First-principles data

compound	symmetry	functional	remark	result
Pm-3m TiIr3(100) on P-43m Cu3NbSe4(100)	-	r2SCAN+rVV10	this method failed a lab check: work of separation	ideal work of separation 2.35 J/m2
Mo(110)–1L Sb<sub>2</sub>Te<sub>3</sub> interface	-	r2SCAN+rVV10 with HSE06 band edges	the sheet didn't stay whole; this method failed a lab check: a barrier's change between two contacts, against spectra	Φ<sub>Bn</sub> -0.343 eV; Φ<sub>Bp</sub> 1.08 eV
cubic Au(111) contact to rhombohedral RbLuS<sub>2</sub>(0001)	-	r2SCAN+rVV10 with HSE06 band edges	this method failed a lab check: a barrier's change between two metals on one substrate	Φ<sub>Bn</sub> 3.00 eV; Φ<sub>Bp</sub> 0.237 eV
Mo<sub>2</sub>Ga<sub>2</sub>C	P6<sub>3</sub>/mmc	r2SCAN meta-GGA	-	ε<sub>misfit</sub> on AlN(0001) (best match with symmetry retained) 1.9 %; minimum matching area on AlN(0001) within 2% lattice mismatch 8 Å²; misfit strain for the best simple symmetry-preserving match to AlN(0001) 1.9 %; ε<sub>misfit</sub> on AlN(0001) (best simple lattice match) 1.9 %
InSe(0001) (P6<sub>3</sub>/mmc) with a rhombohedral Y<sub>2</sub>C(0001) overlayer	-	r2SCAN+rVV10	this method failed a lab check: work of separation	ideal work of separation 1.94 J/m2
I-4 Hg2GeSe4(001) on I-42d CdGeAs2(100)	-	r2SCAN+rVV10	-	ideal work of separation 0.847 J/m2; minimum interfacial distance 2.50 Å; interface dipole barrier -0.188 eV
hexagonal Mg(10-11) contact to tetragonal MgF<sub>2</sub>(100), lattice match 2	-	r2SCAN+rVV10 with HSE06 band edges	this method failed a lab check: a barrier's change between two metals on one substrate	Φ<sub>Bn</sub> 1.84 eV; Φ<sub>Bp</sub> 7.79 eV
P-6m2 GaSe(0001) on Immm Na2PtO2(001), fit 3	-	r2SCAN+rVV10	-	ideal work of separation 0.382 J/m2; minimum interfacial distance 3.09 Å; interface dipole barrier 1.26 eV
CuZn(110)/olivine-structured BeAl<sub>2</sub>O<sub>4</sub>(100) interface	-	r2SCAN+rVV10 with HSE06 band edges	-	Φ<sub>Bn</sub> 4.39 eV
I4/mmm Ba2SnO4(001) on P63/mmc MoTe2(0001)	-	r2SCAN+rVV10	-	ideal work of separation 0.389 J/m2; minimum interfacial distance 3.58 Å; interface dipole barrier -0.598 eV
orthorhombic CaCl<sub>2</sub>(100) with a hexagonal PtSb(10-11) overlayer	-	r2SCAN+rVV10	this method failed a lab check: work of separation	ideal work of separation 0.462 J/m2
rhombohedral RbHoS<sub>2</sub>(0001) with a tetragonal MoSi<sub>2</sub>(110) overlayer, lattice match 2	-	r2SCAN+rVV10	-	minimum interfacial distance 3.53 Å; interface dipole barrier 2.43 eV
hexagonal CaIn<sub>2</sub>P<sub>2</sub>(0001) with a hexagonal MoP(0001) overlayer	-	r2SCAN+rVV10	this method failed a lab check: work of separation	ideal work of separation 2.62 J/m2
cubic RuSi(100) with a cubic Cr(100) overlayer	-	r2SCAN+rVV10	this method failed a lab check: work of separation	ideal work of separation 2.95 J/m2
hexagonal BN(0001) with a rhombohedral Bi<sub>2</sub>Te<sub>2</sub>S(0001) overlayer	-	r2SCAN+rVV10	-	ideal work of separation 0.277 J/m2; minimum interfacial distance 3.79 Å; interface dipole barrier 0.231 eV
rhombohedral PtCoO<sub>2</sub>(01-12) with a tetragonal Mo<sub>2</sub>B(101) overlayer, lattice match 2	-	r2SCAN+rVV10	-	ideal work of separation 3.16 J/m2; minimum interfacial distance 1.96 Å; Φ(Mo<sub>2</sub>B) − Φ(PtCoO<sub>2</sub>) -0.937 eV
monolayer SnS2 on In(001)	-	r2SCAN+rVV10 with HSE06 band edges	this method failed a lab check: a barrier's change between two contacts, against spectra	Φ<sub>Bn</sub> 0.169 eV; Φ<sub>Bp</sub> 2.29 eV
cubic CdS(110) with an orthorhombic YGe<sub>3</sub>(010) overlayer	-	r2SCAN+rVV10	-	minimum interfacial distance 2.62 Å; interface dipole barrier -2.07 eV
orthorhombic MgNb<sub>2</sub>O<sub>6</sub>(100) with a hexagonal NbN(10-11) overlayer	-	r2SCAN+rVV10	this method failed a lab check: work of separation	ideal work of separation 2.86 J/m2
HfGeO<sub>4</sub> (hafnium germanate)	I4<sub>1</sub>/a	HSE06 hybrid DFT	-	theoretical E<sub>g</sub>^dir 6.36 eV; theoretical energy gap including spin-orbit interaction 6.20 eV
tetragonal CoPt(101) with a cubic Fe(110) overlayer	-	r2SCAN+rVV10	-	ideal work of separation 5.11 J/m2; minimum interfacial distance 2.43 Å; Φ(Fe) − Φ(CoPt) 0.000924 eV
Si<sub>0.6</sub>Ba<sub>0.4</sub>O<sub>1.6</sub> on GaN	-	r2SCAN with hybrid band edges	a learned potential made the glass; this method failed a lab check: barrier for electrons	conduction band offset (Si<sub>0.6</sub>Ba<sub>0.4</sub>O<sub>1.6</sub> relative to GaN) 2.47 eV
R-3m RbTbS2(10-14) on F-43m InP(110)	-	r2SCAN+rVV10	-	ideal work of separation 0.627 J/m2; minimum interfacial distance 2.63 Å; interface dipole barrier -1.35 eV
Cr/GaSb(110) interface	-	r2SCAN meta-GGA	-	interfacial energy 1.63 J/m2
GaS/MoTeS heterobilayer	-	HSE06 with r2SCAN's spin-orbit shift	-	theoretical band gap of MoTeS 1.49 eV; theoretical band gap of GaS 3.30 eV
hexagonal MoSe<sub>2</sub>(0001) with a monoclinic XeF<sub>4</sub>(100) overlayer	-	r2SCAN+rVV10	-	ideal work of separation 0.204 J/m2; minimum interfacial distance 3.01 Å; interface dipole barrier 0.270 eV
cubic Bi<sub>4</sub>Si<sub>3</sub>O<sub>12</sub>(100) with a cubic Au(111) overlayer, lattice match 3	-	r2SCAN+rVV10	this method failed a lab check: work of separation	ideal work of separation 0.462 J/m2
CuPd(110)/Al<sub>2</sub>O<sub>3</sub>(11−20) (corundum type) interface	-	r2SCAN+rVV10	this method failed a lab check: a work of adhesion's change between two substrates	ideal work of separation 1.23 J/m2; work of adhesion (lesser of the work of separation and twice the metal surface energy) 1.23 J/m2; equilibrium wetting angle θ<sub>eq</sub> 112 deg
PtRu on HfO<sub>2</sub>	-	r2SCAN with HSE06 band edges	a learned potential made the glass; doubtful	Φ<sub>Bp</sub> 3.10 eV
monoclinic AlNbO<sub>4</sub>(001) with an orthorhombic Ba<sub>3</sub>P<sub>4</sub>(100) overlayer	-	r2SCAN+rVV10	-	ideal work of separation 0.492 J/m2; minimum interfacial distance 2.40 Å; interface dipole barrier -0.235 eV
TiSi<sub>2</sub>(010) (Cmcm) with an orthorhombic Nb<sub>2</sub>C(100) overlayer	-	r2SCAN+rVV10	-	ideal work of separation 3.47 J/m2; minimum interfacial distance 2.07 Å; Φ(Nb<sub>2</sub>C) − Φ(TiSi<sub>2</sub>) -0.564 eV
Cmc21 Cs2Se3(010) on Fm-3m MgS(100)	-	r2SCAN+rVV10	-	ideal work of separation 0.339 J/m2; minimum interfacial distance 2.86 Å; interface dipole barrier -1.92 eV